Computed values

In(001)/ferroelectric orthorhombic HfO₂(100) stack | r2SCAN+rVV10 (remark: this method failed a lab check: work of separation) | work of separation per unit area 0.48 J m⁻²